Simulation summary

Formula, Symmetry, System, Functional, Result
Lu2RuP, No. 38, on the lattice of La2RuP, DFT-PBEsol, mean NN distance 2.738 Å; ⟨d⟩ from the Lu site to its 7 NNs 3.042 Å
HfMoSi, No. 46, -, DFT-r2SCAN, total EPC strength λ 0.241; mean free path l_e of conduction electrons at room temperature 6.324 nm
LaAgSi, No. 109, +2.4% biaxial strain in the (001) plane, DFT-PBEsol, mean atomic volume 23.5 Å3/atom
Ca3SbCl3, No. 221, -, DFT-PBEsol, m_e* 0.42 m0